Calculated properties

We ran r²SCAN+rVV10 on CaMgZnP₂ (No. 156) and found that its shear modulus is 49 GPa and its modulus of elasticity is 119 GPa.